Crystal; Case; Functional; Remark; log10 of the uptake rate ratio of W(110) to Si₃N₄ at 150 °C; log10 of the uptake rate ratio of W(110) to Si₃N₄ at 250 °C; log10 of the uptake rate ratio of W(110) to Si₃N₄ at 350 °C
pristine W(110) compared with an amorphous Si₃N₄ surface carrying 4.3 NH₂ and 4.3 NH groups per nm²; "initial uptake of Hf(NO3)4 after the inhibitor acetic acid (100 Pa; a full layer wherever it stays), precursor at 10 Pa"; transition-state theory on rev-vdW-DF2//r²SCAN+rVV10 (no better than guessing on published processes); "this method missed its lab check on sticking probabilities; first steps on ideal surfaces, not a film's selectivity; one patch of a glass that a learned potential made; the slab has a lower form; this approach missed its lab check on selectivity; uptake on Si3N4 is rough; uptake on W(110) is rough"; 15.2; 12.5; 10.6